DFT results

clean (100) surface of germanium with buckled dimers in a p(2×2) arrangement, one impact of a neutral 15 eV Ar atom, incident along the normal, on a line that passes 1.00 Å from Ge 1.6 Å below the top and 1.57 Å from Ge 3.0 Å below the top, slab at 0 K
functional: r2SCAN molecular dynamics
remark: one trajectory, not a mean
maximum depth d_max of Ar below the topmost host atom (negative above it): 0.99 Å
shortest distance reached between the projectile and any germanium atom: 1.87 Å
maximum recoil energy of any Ge target atom: 3.24 eV

rearranged form of amorphous Al2O3 with F, one impact of a neutral 50 eV Ar atom, incident along the normal, aimed at a point 0.1 Å from the highest atom, which is F, on a line that passes 0.07 Å from F 1.3 Å above the top and 0.98 Å from Al at the top, slab at 0 K
functional: r2SCAN molecular dynamics
remark: one trajectory, not a mean; a learned potential made the glass
maximum depth d_max of Ar below the topmost host atom (negative above it): 0.85 Å
shortest distance reached between the projectile and any aluminum atom: 2.41 Å
shortest distance reached between the projectile and any fluorine atom: 1.30 Å
shortest distance reached between the projectile and any oxygen atom: 2.31 Å
maximum recoil energy of any Al target atom: 5.94 eV
maximum recoil energy of any O target atom: 3.30 eV

adsorbate-free Cu(111), one impact of a neutral 50 eV Ar atom, incident along the normal, on a line that passes 1.39 Å from Cu at the top and 1.43 Å from Cu at the top, slab at 0 K
functional: r2SCAN molecular dynamics
remark: one trajectory, not a mean
maximum depth d_max of Ar below the topmost host atom (negative above it): 0.85 Å
shortest distance reached between the projectile and any copper atom: 1.45 Å
maximum recoil energy of any Cu target atom: 15.16 eV

clean Si(100)-p(2×2) (buckled dimers) + 8.5 F/nm², one impact of a neutral 25 eV Ar atom, incident along the normal, on a line that passes 0.78 Å from F 1.4 Å above the top and 0.24 Å from Si 0.1 Å below the top, slab at 0 K
functional: r2SCAN molecular dynamics
remark: one trajectory, not a mean
maximum depth d_max of Ar below the topmost host atom (negative above it): -0.89 Å
shortest distance reached between the projectile and any fluorine atom: 1.62 Å
shortest distance reached between the projectile and any silicon atom: 2.05 Å
maximum recoil energy of any Si target atom: 5.82 eV
maximum recoil energy of any F target atom: 12.70 eV

hydroxylated (1̄11) surface of monoclinic HfO₂, with 2.3 terminal and 2.3 bridging OH per nm², after 4.6 OH per nm² have been exchanged for F, one impact of a neutral 50 eV Ar atom, incident along the normal, aimed at a point 0.1 Å from the highest Hf atom, on a line that passes 1.88 Å from F 0.6 Å above the top and 0.10 Å from Hf 0.4 Å below the top, slab at 0 K
functional: r2SCAN molecular dynamics
remark: the pseudopotentials make the closest collision's repulsion too high; one trajectory, not a mean
maximum depth d_max of Ar below the topmost host atom (negative above it): -0.92 Å
shortest distance reached between the projectile and any fluorine atom: 2.01 Å
shortest distance reached between the projectile and any hafnium atom: 1.37 Å
shortest distance reached between the projectile and any oxygen atom: 2.34 Å
maximum recoil energy of any O target atom: 4.56 eV
maximum recoil energy of any Hf target atom: 25.55 eV